Calculated properties

| crystal | functional | remark | result |
|---|---|---|---|
| monoclinic As2Se3(010) with a half-Heusler TaRuSb(110) overlayer | r2SCAN+rVV10 | - | work of separation per unit area 1.44 J/m^2; shortest interatomic distance across the interface 2.47 Å; interface dipole Δ -0.20 eV |
| orthorhombic PtSi(011) with a C15 YPt2(100) overlayer | r2SCAN+rVV10 | - | work of separation per unit area 3.23 J/m^2; shortest interatomic distance across the interface 2.33 Å; work function difference (YPt2 minus PtSi) -1.15 eV |
| Re(0001) deposited on PdSi(011) (MnP structure) | r2SCAN+rVV10 | this method failed its lab check | interface separation energy 3.53 J/m^2; adhesion energy Wad (capped at twice the metal's surface energy) 3.53 J/m^2; angle of contact 84 ° |
| P-4m2 AlGaAs2(112) [zincblende (110)] on F-43m DyNiSb(110) | r2SCAN+rVV10 | - | work of separation per unit area 1.39 J/m^2; shortest interatomic distance across the interface 2.37 Å; interface dipole Δ 0.98 eV |
| Zn(0001) deposited on Ta3N5(110) (pseudobrookite structure) | r2SCAN+rVV10 | this method failed its lab check | interface separation energy 0.88 J/m^2; adhesion energy Wad (capped at twice the metal's surface energy) 0.88 J/m^2 |
| pyrochlore Lu2Sn2O7(110) with a SiC(110) [F-43m] overlayer | r2SCAN+rVV10 | - | work of separation per unit area 1.54 J/m^2; shortest interatomic distance across the interface 1.68 Å; interface dipole Δ 1.44 eV |
| benitoite-type BaTiSi3O9(0001) with a trigonal TiS2(0001) overlayer | r2SCAN+rVV10 | - | work of separation per unit area 0.28 J/m^2; shortest interatomic distance across the interface 1.64 Å; interface dipole Δ 1.65 eV |
| orthorhombic CuSbS2(001) with a cubic AlP(100) overlayer | r2SCAN+rVV10 | - | work of separation per unit area 1.91 J/m^2; shortest interatomic distance across the interface 2.13 Å; interface dipole Δ 1.32 eV |
| cubic ZnSe(100) with a tetragonal ZrO2(001) overlayer | r2SCAN+rVV10 | - | work of separation per unit area 0.43 J/m^2; shortest interatomic distance across the interface 2.04 Å; interface dipole Δ -0.79 eV |
| cubic LaMg2(100) with a β-Mo2N(001) overlayer | r2SCAN+rVV10 | - | work of separation per unit area 2.68 J/m^2; shortest interatomic distance across the interface 2.06 Å; work function difference (Mo2N minus LaMg2) 0.14 eV |
| P-3m1 Ti2O(01-11) on Fm-3m Pd(100) | r2SCAN+rVV10 | - | work of separation per unit area 4.45 J/m^2; shortest interatomic distance across the interface 2.36 Å; work function difference (Ti2O minus Pd) -1.56 eV |
| P-6m2 TaN(10-10) on Cmcm FeAl6(001) | r2SCAN+rVV10 | - | work of separation per unit area 1.99 J/m^2; shortest interatomic distance across the interface 1.81 Å; work function difference (TaN minus FeAl6) 0.95 eV |
| cubic ZnS(110) with a cubic Nb3Pt(110) overlayer | r2SCAN+rVV10 | this method failed a lab check: work of separation | work of separation per unit area 2.26 J/m^2 |
| Mn5Si3-type Y5Si3(0001) with a cubic VH2(111) overlayer | r2SCAN+rVV10 | - | work of separation per unit area 1.61 J/m^2; shortest interatomic distance across the interface 2.24 Å; work function difference (VH2 minus Y5Si3) 2.14 eV |
| monoclinic Y2SiO5(11-1) with a hexagonal NiAs(10-10) overlayer | r2SCAN+rVV10 | this method failed a lab check: work of separation | work of separation per unit area 0.70 J/m^2 |
| orthorhombic La2TiO5(010) with a hexagonal Ho(10-10) overlayer | r2SCAN+rVV10 | this method failed a lab check: work of separation | work of separation per unit area 1.49 J/m^2 |